Calculated properties

We ran LAK on r²SCAN geometries on an O atom (bonded to 1 In and 3 Zn; 2.62 Å from the defect) at an O vacancy holding two H (charge 0; as two H on metals; the missing O was bonded to 2 In and 1 Ga; nearest metals Ga at 1.8 Å, In at 2.1 Å, Zn at 3.0 Å, In at 3.2 Å and Zn at 3.4 Å) in amorphous In-Ga-Zn oxide (In:Ga:Zn = 5:1:6) (remark: such values missed their lab check; a learned potential made the glass; includes a lasting rearrangement of the glass) and found that its quadrupole coupling C_Q of ¹⁷O is -3.09 MHz.